Computed values

MACE-MPA-0 (machine-learned potential) gives FeVO3 (#161) a lowest Γ-point phonon frequency excluding acoustic modes (imaginary reported as negative) of -218.9 cm⁻¹.